First-principles data

LDA+U gives Ba2UMnS6 (space group Fm-3m) (+1.5% uniaxial strain along [110], other dimensions held) a net magnetic moment μ of 0.50 μ_B/atom.

DFT-PBEsol predicts that TaFe6Ga (space group P4/mmm) has a net magnetic moment μ of 1.42 μ_B/atom.

DFT-PBEsol gives Nb4W2CoAg (space group R-3m) a net magnetic moment μ of 0.13 μ_B/atom.

r²SCAN+rVV10 predicts that MnBr3 (space group R-3) (FM) has a net magnetic moment μ of 1.00 μ_B/atom.